Calculated properties

- magnesium copper indium sulfide (MgCu2In2S5) (Cm, No. 8), (010) in-plane biaxial strain of +4.5%: r2SCAN unit-cell parameter a 21.42 Å, b 3.832 Å, c lattice constant 5.758 Å, theoretical density 3.948 g cm⁻³, mean NN distance 2.408 Å, shortest In–X distance (X in the first shell) 2.494 Å
- α-nitrogen (Pa-3, No. 205), at 3 GPa: HSE06+D3 unit-cell parameter a 5.035 Å, theoretical density 1.458 g cm⁻³, mean NN distance 1.100 Å; vs experiment: N2 (solid, Pa-3) at ambient pressure: density = 1035 kg/m³, or 1.035 g/cm³ (solid at low temperature); N2 (α, Pa-3) at ambient pressure: a = 5.66 Å (15 K)
- ordered Cs1.5Rb0.5S (P-4m2, No. 115), at 1 GPa: r2SCAN unit-cell parameter a 5.603 Å, c lattice constant 7.920 Å, theoretical density 3.662 g cm⁻³, mean NN distance 3.421 Å, shortest Cs–X distance (X in the first shell) 3.401 Å, maximum distance from Cs to its first-shell neighbors 3.460 Å
- tin scandium telluride (SnSc4Te7) (P-3m1, No. 164): r2SCAN+rVV10 unit-cell parameter a 4.180 Å, c lattice constant 24.12 Å, theoretical density 5.422 g cm⁻³, mean NN distance 2.919 Å
- SrBiBS4 (C2/m, No. 12), (100) in-plane biaxial strain of +1.2%: r2SCAN unit-cell parameter a 14.37 Å, b 6.274 Å, c lattice constant 7.683 Å, theoretical density 4.279 g cm⁻³, mean NN distance 2.190 Å, shortest B–X distance (X in the first shell) 1.797 Å
- ordered In0.8Ga0.2As0.2Sb0.8 (R3m, No. 160): r2SCAN unit-cell parameter a 4.515 Å, c lattice constant 55.39 Å, theoretical density 5.558 g cm⁻³, mean NN distance 2.726 Å
- ordered AlP0.8Sb0.2 (I-4, No. 82), (001) in-plane biaxial strain of -3%: r2SCAN unit-cell parameter a 8.592 Å, c lattice constant 5.767 Å, theoretical density 2.969 g cm⁻³, mean NN distance 2.373 Å, shortest Sb–X distance (X in the first shell) 2.598 Å, maximum distance from Sb to its first-shell neighbors 2.598 Å
- HgZn4SeTe4 (R3m): r2SCAN unit-cell parameter a 4.321 Å, c lattice constant 53.17 Å, theoretical density 6.091 g cm⁻³, mean NN distance 2.612 Å
- strontium platinum hydride (Sr2PtH4) (I4/mmm, No. 139), (001) in-plane biaxial strain of -1%: HSE06 unit-cell parameter a 3.798 Å, c lattice constant 14.12 Å, theoretical density 6.102 g cm⁻³, mean NN distance 2.087 Å, shortest Sr–X distance (X in the first shell) 2.413 Å, maximum distance from Sr to its first-shell neighbors 2.714 Å
- Li2BaCaP2 (P-3m1): HSE06 unit-cell parameter a 4.407 Å, c lattice constant 7.827 Å, theoretical density 3.195 g cm⁻³, mean NN distance 2.754 Å
- InAl2P3 (I-4m2), at 8 GPa: r2SCAN unit-cell parameter a 3.862 Å, c lattice constant 16.38 Å, theoretical density 3.557 g cm⁻³, mean NN distance 2.339 Å, shortest P–X distance (X in the first shell) 2.312 Å, maximum distance from P to its first-shell neighbors 2.463 Å
- intermetallic W2IrCo (I4/mmm, No. 139): r2SCAN unit-cell parameter a 3.810 Å, c lattice constant 7.684 Å, theoretical density 18.43 g cm⁻³, mean NN distance 2.694 Å
- intermetallic CrPt2Pd (P4/mmm, No. 123): r2SCAN unit-cell parameter a 3.893 Å, c lattice constant 3.887 Å, theoretical density 15.46 g cm⁻³, mean NN distance 2.751 Å, mean Pd–neighbor distance (12 nearest neighbors) 2.752 Å
- intermetallic NbWIrCu (Pmm2, No. 25): r2SCAN unit-cell parameter a 2.764 Å, b 4.446 Å, c lattice constant 4.824 Å, theoretical density 14.92 g cm⁻³, mean NN distance 2.720 Å
- A-type gadolinia: PBEsol unit-cell parameter a 3.702 Å, c lattice constant 5.835 Å, theoretical density 8.691 g cm⁻³, mean NN distance 2.297 Å, shortest O–X distance (X in the first shell) 2.227 Å, maximum distance from O to its first-shell neighbors 2.580 Å; vs experiment: Gd2O3 (cubic, Ia-3): density = 7.41 g/cm³
- ordered Ga0.5Al0.5BN2 (Amm2, No. 38), (001) in-plane biaxial strain of -1.6%: r2SCAN unit-cell parameter a 2.768 Å, b 5.531 Å, c lattice constant 8.432 Å, theoretical density 4.486 g cm⁻³, mean NN distance 1.682 Å, shortest Al–X distance (X in the first shell) 1.839 Å